Compound  Symmetry  Method  Volume [A^3/atom]
HoAuO$_2$  P6$_3$/mmc, #194  r²SCAN  16.2
MgRuP  Pnma, #62  r²SCAN  14.6